| Crystal | Space group | Case | Theory | Result | experimental value |
|---|---|---|---|---|---|
| monoclinic CNTh | C2/m | - | r2SCAN+rVV10 | density 8.51 g/cm3; formation energy with respect to competing phases 48 meV atom⁻¹; cohesive energy of the solid 7.45 eV per atom | - |
| tetragonal KLiS | P4/nmm | - | DFT-r2SCAN | density 2.01 g/cm3; formation energy with respect to competing phases -41 meV atom⁻¹; cohesive energy of the solid 3.22 eV per atom | - |
| CoRh2Zn | I-4m2 | - | DFT-r2SCAN | density 10.39 g/cm3; formation energy with respect to competing phases 134 meV atom⁻¹; cohesive energy of the solid 4.36 eV per atom; electronic DOS g(EF) 0.74 per eV per atom | - |
| monoclinic tin(II) tungstate (SnWO4) | P2_1/c | - | DFT-r2SCAN | density 6.94 g/cm3; cohesive energy of the solid 5.76 eV per atom | - |
| La3Ge2Br2Cl | C2/m | no spin | r2SCAN+rVV10 | density 5.80 g/cm3; cohesive energy of the solid 4.86 eV per atom; electronic DOS g(EF) 0.281 per eV per atom | - |
| tetragonal CaCu4Zn2 | I4/mmm | - | DFT-r2SCAN | density 6.90 g/cm3; formation energy with respect to competing phases 47 meV atom⁻¹; cohesive energy of the solid 3.07 eV per atom; electronic DOS g(EF) 0.35 per eV per atom | - |
| rhombohedral CsNaPb2Te3 | R3m | - | DFT-r2SCAN | density 5.90 g/cm3; formation energy with respect to competing phases 55 meV atom⁻¹; cohesive energy of the solid 2.79 eV per atom | - |
| cubic BaKO6Sb2 | Fm-3m | - | r2SCAN+rVV10 | density 6.23 g/cm3; formation energy with respect to competing phases 35 meV atom⁻¹; cohesive energy of the solid 4.63 eV per atom; electronic DOS g(EF) 0.07 per eV per atom | - |
| GaPO4 | C2221 | - | DFT-r2SCAN | density 3.27 g/cm3; formation energy with respect to competing phases 8 meV atom⁻¹; cohesive energy of the solid 5.24 eV per atom | density = 3.26 g/cm³ (orthorhombic (pseudotetragonal), metastable modification, X-ray density) |
| rhombohedral Li5Si4Zn4 | R3m | - | r2SCAN+rVV10 | density 3.46 g/cm3; formation energy with respect to competing phases 26 meV atom⁻¹; cohesive energy of the solid 2.84 eV per atom; electronic DOS g(EF) 0.12 per eV per atom | - |
| Mg2AuGa | Fm-3m | - | DFT-r2SCAN | density 7.32 g/cm3; formation energy with respect to competing phases 49 meV atom⁻¹; cohesive energy of the solid 2.78 eV per atom; electronic DOS g(EF) 0.31 per eV per atom | - |
| wurtzite zinc monoxide | - | - | DFT-r2SCAN | density 5.70 g/cm3; formation energy with respect to competing phases -968 meV atom⁻¹; cohesive energy of the solid 3.77 eV per atom | density = 5.68 g/cm³ (zincite, specific gravity), cohesive energy = 174 kcal/mol |
| rhombohedral CsGa2H7 | R-3 | - | r2SCAN+rVV10 | density 2.69 g/cm3; formation energy with respect to competing phases 75 meV atom⁻¹; cohesive energy of the solid 2.42 eV per atom | - |
| tetragonal AgBaPb3 | I4mm | - | DFT (LDA) | density 9.68 g/cm3; electronic DOS g(EF) 0.33 per eV per atom | - |
| BaPdBi | P213 | - | DFT-PBEsol | density 8.05 g/cm3; electronic DOS g(EF) 0.23 per eV per atom | - |
| Ca3Pd3H2 | P4/mmm | - | DFT-r2SCAN | density 5.46 g/cm3; cohesive energy of the solid 3.54 eV per atom; electronic DOS g(EF) 0.278 per eV per atom | - |
| B2 caesium bromide | - | - | r2SCAN+rVV10 | density 4.57 g/cm3; cohesive energy of the solid 3.19 eV per atom | density = 4.44 g/cm³ (CsCl type, 293 K), cohesive energy = 141.9 kcal/mol |
| tetragonal CdGeHgTe4 | I-4 | - | r2SCAN+rVV10 | density 6.51 g/cm3; formation energy with respect to competing phases -1 meV atom⁻¹; cohesive energy of the solid 2.53 eV per atom | - |
| hexagonal CIr7Ru2 | P-6m2 | - | DFT-r2SCAN | density 19.56 g/cm3; cohesive energy of the solid 6.92 eV per atom; electronic DOS g(EF) 0.838 per eV per atom | - |
| InGaPS | P-3m1 | - | r2SCAN+rVV10 | density 4.39 g/cm3; formation energy with respect to competing phases 63 meV atom⁻¹; cohesive energy of the solid 3.62 eV per atom | - |
| tetragonal Ag2F4Mg | I4/mmm | - | DFT-r2SCAN | density 5.68 g/cm3; formation energy with respect to competing phases 37 meV atom⁻¹ | - |
| orthorhombic Ag5Cd8Pd3 | Pmm2 | - | DFT-r2SCAN | density 10.14 g/cm3; formation energy with respect to competing phases 2 meV atom⁻¹; cohesive energy of the solid 2.41 eV per atom; electronic DOS g(EF) 0.29 per eV per atom | - |
| Sr2Mg3PdZn4 | Pmm2 | - | DFT-PBEsol | density 4.67 g/cm3; electronic DOS g(EF) 0.57 per eV per atom | - |
| tetragonal SnTiZr | I4/mmm | - | DFT-PBE | density 6.76 g/cm3; formation energy with respect to competing phases 15 meV atom⁻¹; cohesive energy of the solid 5.32 eV per atom; electronic DOS g(EF) 0.73 per eV per atom | - |
| cubic antiperovskite Ca3NSb | - | - | DFT-r2SCAN | density 3.73 g/cm3; formation energy with respect to competing phases -130 meV atom⁻¹; cohesive energy of the solid 4.02 eV per atom | - |
| hexagonal Ca4N2NaTl | P-6m2 | - | r2SCAN+rVV10 | density 3.48 g/cm3; formation energy with respect to competing phases 32 meV atom⁻¹; cohesive energy of the solid 3.49 eV per atom; electronic DOS g(EF) 0.36 per eV per atom | - |
| Ba3Ag2 | I4/mmm | - | DFT-r2SCAN | density 5.22 g/cm3; cohesive energy of the solid 2.56 eV per atom; electronic DOS g(EF) 0.969 per eV per atom | - |
| monoclinic P2Si3 | P2_1/m | - | DFT-r2SCAN | density 2.29 g/cm3; formation energy with respect to competing phases 66 meV atom⁻¹; cohesive energy of the solid 4.23 eV per atom | - |
| FeGeO3 | P-1 | - | DFT-r2SCAN | density 5.80 g/cm3; formation energy with respect to competing phases 59 meV atom⁻¹; cohesive energy of the solid 5.03 eV per atom | - |
| tetragonal HLi5 | I4/mmm | - | DFT-r2SCAN | density 0.61 g/cm3; cohesive energy of the solid 1.80 eV per atom; electronic DOS g(EF) 0.415 per eV per atom | - |
| rhombohedral Al2MgTe4 | R-3m | - | r2SCAN+rVV10 | density 4.51 g/cm3; cohesive energy of the solid 3.42 eV per atom | - |
| rhombohedral AgBaCoF6 | R3 | non-spin-polarized | r2SCAN+U | density 5.61 g/cm3 | - |